Calculated properties

Q: What does optB88-vdW+U give for VInBiF6 in P3?
A: The calculated E_g is 1.94 eV.